First-principles data

the gas-phase reaction [MnBr2]2 → 2 MnBr2 was studied in ωB97M(2)//PBE0-D3(BJ) (remark: not checked against measurements; a ground state's spin is unsure), where its dissociation enthalpy at 298 K equals 147.8 kJ/mol.

Within rev-vdW-DF2, a bilayer of H-WSTe (S-W-Te from the bottom) on MoSe2 in AbA BcB stacking (site letters run upward, cations lowercase and anions uppercase, layers constrained to equal in-plane lattice constants) (remark: not checked against measurements) is found to have a VBM energy with the top-side vacuum level set to zero of -3.891 eV and a conduction band edge E_c relative to the vacuum level on the upper side of -3.277 eV.

Within PBEsol on rescaled r²SCAN geometries, C bound to the Si vacancy in Ni₃Si (space group #221) (remark: not checked against measurements) is found to have a log10 of the vacancy concentration per host atom required to trap 50% of the C at 100 °C of -13.3, a log10 of the vacancy concentration per host atom required to trap 50% of the C at 400 °C of -8.2 and a log10 of the vacancy concentration per host atom required to trap 50% of the C at 800 °C of -5.9.

A Zn atom (bonded to 4 O; 3.36 Å from the defect) at interstitial H (charge +1; as a hydroxyl; nearest metals Zn at 2.6 Å, Zn at 2.6 Å, In at 2.6 Å, Zn at 2.8 Å and Zn at 2.8 Å) in amorphous In-Ga-Zn-O (In:Ga:Zn = 5:1:6) was studied in LAK on r²SCAN geometries (remark: such values missed their lab check; a learned potential made the glass; includes a lasting rearrangement of the glass), where its ⁶⁷Zn C_Q equals -14.2 MHz.

Tetrakis(dimethylamido)hafnium adsorbed on a full inhibitor layer of 1-hexyne (bound by BuCCH → C6H9* + ½ H2; 5.4 per nm²), less one molecule per cell, on pristine W(110) (1.48 nm² surface unit cell) was studied in optB88-vdW//r²SCAN+rVV10 (remark: not checked against measurements), where its ΔE_ads for the molecularly adsorbed state (negative = stable) equals -0.76 eV.

Reacted SiCl4 (split into Cl3Si (on As) and Cl (on Ga)) on bare (110) face of GaAs (surface concentration Γ = 0.74 nm⁻²) was studied in r²SCAN on r²SCAN+rVV10 geometries (remark: other products may be lower), where its ΔE_vac relative to the adsorbate-free surface equals 0.19 eV.

layered hexagonal (held flat) Al0.67Sc0.33N with Y on 16.7% of the cation sites (stress-free, one quasi-random Al24Sc16Y8N48 cell) was studied in HSE06 on r²SCAN+rVV10 geometries (remark: this method missed its lab check), where its calculated E_g (counting any defect levels) equals 2.1 eV.

Within LC-ωPBE-D3(BJ)/SMD//B3LYP-D4, the aqueous cleavage of the Ge-O bond of Ge(OH)F2-OGe(OH)3 (a cluster model of GeO2) by HF2⁻ (3 further explicit waters, etchant at 1 mol/L, associative path) (remark: this method missed its lab check) is found to have a Gibbs energy change ΔG for forming the prereaction complex from the separated reactants at 25 °C of 7.3 kJ/mol, a G(TS1) − G(separated reactants) for Ge–F bond formation with H transfer at 25 °C of 23.2 kJ/mol, a ΔG of the first intermediate (adduct) vs. separated reactants at 25 °C of -31.9 kJ/mol, a Gibbs free energy of TS2 (Ge–F bond formation with H transfer) relative to the separated reactants at 25 °C of -8.1 kJ/mol, a relative Gibbs energy of the adduct INT2 (25 °C, separated reactants as zero) of -44.2 kJ/mol and a free energy of the H-transfer transition state TS3 relative to the isolated reactants at 25 °C of -30.5 kJ/mol.

Within DFT (r2SCAN), S substituting for Al at the coincidence interface of Al-terminated θ-CuAl2(001) with TiN(001) (solute occupying an Al site 1.6 Å from the interface plane, one per 0.72 nm², surface cells matched 1:4, rotated by 0°, TiN strained 0.3% and 0.3%) (remark: not checked against measurements; an idealized interface, with no sites tried inside the TiN; the solute relaxes over 1 Å off that site) is found to have a ΔE_seg from a substitutional site in bulk CuAl₂ (negative = attractive) of -0.38 eV.

Within LC-ωPBE-D3(BJ)/SMD//B3LYP-D4, the transformation of Si(NH₂)₄ plus H₂O₂ into NH₃ plus Si(NH₂)₃(OOH) under aqueous conditions (1 molar in pure water, molecules treated as undissociated, explicit solvent omitted) (remark: checked against only a few measurements) is found to have a reaction Gibbs energy Δ_rG at 25 °C of -32.8 kJ/mol.

Within ωB97M-V//ωB97X-D3(BJ), the gas-phase electron–GeClBr₃ collision process yielding the GeClBr₂⁺ fragment ion, a neutral Br atom and 2 free electrons (remark: not checked against measurements) is found to have a thermochemical onset at 0 K of 11.25 eV.

Within harmonic transition-state theory on RPBE//rev-vdW-DF2, the reaction Mo((CH3)3CNH)((CH3)3CN)(NH2)* → Mo((CH3)3CNH)((CH3)3CN)(NH)* + H* on Mo/N-terminated β-Mo2N(001) (remark: the program warned about an electronic state) is found to have a log10 of the forward rate constant in s⁻¹ at 200 °C of 5.2, a log10 of the forward rate constant in s⁻¹ at 300 °C of 6.7 and a log10 of the forward rate constant in s⁻¹ at 400 °C of 7.9.

Within r²SCAN+rVV10, the band of the rock of CH3 bonded to N (the 3rd highest in wavenumber of 4 such; one mode per cell) at the reacting site after the step N-H* + SiMe2(NMe2)2 → N-SiMe2(NMe2)* + HNMe2 on β-Si3N4(0001) with 6.0 NH2 and 6.0 NH per nm² (1.5 nm² cell) (remark: not checked against measurements; the product may have lower forms) is found to have an out-of-plane IR intensity per cell of 0.1 km/mol.

Within r²SCAN + a Boltzmann size-effect model, ZrSi2-type LuGe₂ ((001) surface orientation, [100] transport direction, no grain boundaries, purely diffuse surface scattering) (remark: not checked against measurements; its bulk resistivity comes from a calculation that missed its lab check) is found to have a thin-film resistivity at 295 K and 5 nm thickness of 40.3 micro-ohm cm, a thin-film resistivity at 295 K and 10 nm thickness of 30.8 micro-ohm cm and a thin-film resistivity at 295 K and 20 nm thickness of 26.1 micro-ohm cm.

the isolated neutral P–Xe diatomic system (pair energy minus the sum of the isolated-atom energies, lowest state found) was studied in scalar-relativistic r²SCAN (remark: not checked against measurements), where its interatomic potential at 0.6 Å equals 887.4 eV, its interatomic potential at 0.7 Å equals 539.8 eV, its interatomic potential at 0.8 Å equals 340.9 eV, its interatomic potential at 0.9 Å equals 226.8 eV, its interatomic potential at 1 Å equals 157.0 eV and its interatomic potential at 1.1 Å equals 110.0 eV.

the gas-phase reaction ScCp3 + H2O → ScCp2(OH) + CpH was studied in ωB97M-V//PBE0-D3(BJ) (remark: not checked against measurements; the reactants first form a complex; the barrier from the reactants' complex may be much higher), where its enthalpy of activation, ΔH‡, at T = 298 K for a single step, with separated reactants as the zero of enthalpy equals -17.8 kJ/mol, its apparent Gibbs free energy barrier of the single step at 298 K and 1 bar, relative to infinitely separated reactants equals 25 kJ/mol, its apparent Gibbs free energy barrier of the single step at 500 K and 1 bar, relative to infinitely separated reactants equals 54 kJ/mol and its apparent Gibbs free energy barrier of the single step at 700 K and 1 bar, relative to infinitely separated reactants equals 84 kJ/mol.